Calculated properties

Task: estimate the PBEsol result for hexagonal-diamond Ge.
Answer: lowest optical phonon at the zone centre (negative if imaginary) 45.18 cm⁻¹